DFT results

LDA gives the (0001) surface of hcp Ba in P63/mmc (3.6 Å film) a surface energy of 0.46 J/m².
PET-OMat-S (machine-learned potential) predicts that ZrHfAsP(11-20) surface in P-6m2 (5.5 Å thick film) has a surface energy of 1.58 J/m².